{"formula": "ordered HgSe0.5Te0.5", "sg": "I-42m", "xc": "DFT (PBEsol)", "energy relative to the P-4m2 ordering with 33% unlike pairs [meV/atom]": -1.521}